Calculated properties

CH3 adsorbed on bare Ir(111), coverage 0.98 per nm², intact by vdW-DF2 => shortest bond from adsorbate C to surface Ir 2.17 Å